First-principles data

(11-20) rhombohedral CoPtNiSi3 surface in R3m, rhombohedral, d_slab = 7.4 Å by DFT-HSE06 → calculated band gap 0.0 eV
(101) tetragonal La4YGa5 surface in P4/mmm, tetragonal, d_slab = 14.4 Å by DFT-PBEsol → calculated band gap 0.0 eV